First-principles data

Fd-3m YPt2(111) on P-3m1 HfS2(0001) / r²SCAN+rVV10 (remark: this method failed a lab check: work of separation) / W$_{sep}$ 1.47 J/m^2
cubic ZnGa$_2$O$_4$(110) with a hexagonal AlB$_2$(10-11) overlayer / r²SCAN+rVV10 (remark: this method failed a lab check: work of separation) / W$_{sep}$ 1.85 J/m^2
tetragonal HgI$_2$(001) with a rhombohedral BaSiF$_6$(10-10) overlayer / r²SCAN+rVV10 / W$_{sep}$ 0.14 J/m^2 / shortest distance across the interface 3.13 Å / interface dipole potential step ΔV 0.12 eV
CuAl2-structured Ni$_2$B(101)–In(101) interface / r²SCAN+rVV10 (remark: this method failed its lab check) / W$_{sep}$ 2.63 J/m^2 / work of adhesion (capped at twice the metal surface energy) 1.03 J/m^2 / Young contact angle θ$_Y$ 0 °
orthorhombic AlGaN$_2$(010) [wurtzite (10-10)] with a rhombohedral Al$_2$O$_3$(01-12) overlayer / r²SCAN+rVV10 / W$_{sep}$ 1.26 J/m^2 / shortest distance across the interface 1.94 Å / interface dipole potential step ΔV -0.15 eV
trigonal Mg$_4$Ta$_2$O$_9$(0001) with a rhombohedral Ga$_2$O$_3$(0001) overlayer / r²SCAN+rVV10 / W$_{sep}$ 2.49 J/m^2 / shortest distance across the interface 2.10 Å / interface dipole potential step ΔV 2.31 eV
Cmcm ZrSi2(010) on Fd-3m La2Hf2O7(110) / r²SCAN+rVV10 (remark: this method failed a lab check: work of separation) / W$_{sep}$ 1.78 J/m^2
cubic TiNiSn(100) with a SnSe(010) [Cmcm] overlayer / r²SCAN+rVV10 / W$_{sep}$ 1.40 J/m^2 / shortest distance across the interface 2.38 Å / interface dipole potential step ΔV -0.04 eV
Fm-3m Rh2P(110) on I-42d MgGeP2(110) / r²SCAN+rVV10 (remark: this method failed a lab check: work of separation) / W$_{sep}$ 2.36 J/m^2
Pb-terminated tetragonal perovskite-structured PbTiO$_3$(100)–Pt$_3$Sn(111) interface / r²SCAN+rVV10 (remark: this method failed a lab check: a work of adhesion's change between two substrates) / W$_{sep}$ 0.80 J/m^2 / work of adhesion (capped at twice the metal surface energy) 0.80 J/m^2 / Young contact angle θ$_Y$ 122 °
P63/mmc V2AlC(0001) on P21/c MoO2(100) / r²SCAN+rVV10 / W$_{sep}$ 3.69 J/m^2 / shortest distance across the interface 2.07 Å / contact potential V$_c$ 0.69 eV
orthorhombic MoO$_3$(100) with a cubic Fe(110) overlayer / r²SCAN+rVV10 (remark: this method failed a lab check: work of separation) / W$_{sep}$ 2.04 J/m^2